| formula | space group | method | remark | net magnetic moment [μB per atom] |
|---|---|---|---|---|
| monoclinic GdAg4Ir3S8O32 | C2/m, No. 12 | r²SCAN | the magnetic order is undecided | 0.15 |
| rhombohedral AlLaO3 | - | r²SCAN+rVV10 | - | 0.00 |